{"formula": "otherwise clean InN(11-20)", "case": "reaction H2(g) + Cl* → H* + HCl(g) (exchange with a surface group; the molecule's H atom bonds to the surface group's Cl atom, and the rest of the molecule stays on the surface) at a surface In atom, a neighbouring N bears H, 1.40 nm² cell", "xc": "r2SCAN+rVV10", "remark": "the saddle covers only part of the step", "d(H–Cl) at the TS (bond formed) [Å]": 2.84, "R(H-H) in the transition-state geometry, bond broken [Å]": 0.75, "d(In–Cl) at the TS (bond cleaved) [Å]": 3.31, "lower bound on the TS imaginary frequency [cm^-1]": 77}
{"formula": "α-cristobalite SiO₂(101) with a single-silanol surface concentration of 4.9 × 10¹⁴ cm⁻²", "case": "reaction In-O-H* + ZrCl4 → In-O-ZrCl3* + HCl (next cycle's ligand exchange; following O-H* + InMe3 → O-InMe2* + CH4 and then O-InMe2* + H2O → O-InMe(OH)* + CH4 and then O-InMe(OH)* + H2O → O-In(OH)2* + CH4; the grafted In is bonded to one O and one OH of the surface), A_cell = 1.63 nm²", "xc": "r2SCAN+rVV10", "remark": "the starting surface has a lower form", "TS bond length of the new H-Cl bond [Å]": 1.30, "TS bond length of the new Zr-O bond [Å]": 1.96, "TS bond length of the scissile O-H bond [Å]": 1.98, "TS bond length of the scissile Zr-Cl bond [Å]": 2.92}
{"formula": "otherwise bare AlSb(110)", "case": "reaction H2(g) + Cl* → H* + HCl(g) (exchange with a surface group; the molecule's H atom bonds to the surface group's Cl atom, and the rest of the molecule stays on the surface) at a surface Al atom, H* on an Sb next to the site, 1.61 nm² cell", "xc": "r2SCAN+rVV10", "d(H–Cl) at the TS (bond formed) [Å]": 1.61, "R(H-H) in the transition-state geometry, bond broken [Å]": 0.98, "d(Al–Cl) at the TS (bond cleaved) [Å]": 2.79, "lower bound on the TS imaginary frequency [cm^-1]": 442}
{"formula": "otherwise clean GaN(10-10)", "case": "reaction NH3(g) + Cl* → NH2* + HCl(g) (exchange with a surface group; the molecule's H atom bonds to the surface group's Cl atom, and the rest of the molecule stays on the surface) at a surface Ga atom, a neighbouring N bears H, 1.32 nm² cell", "xc": "r2SCAN+rVV10", "d(H–Cl) at the TS (bond formed) [Å]": 1.33, "d(N–H) at the TS (bond cleaved) [Å]": 2.15, "d(Ga–Cl) at the TS (bond cleaved) [Å]": 3.05, "lower bound on the TS imaginary frequency [cm^-1]": 44}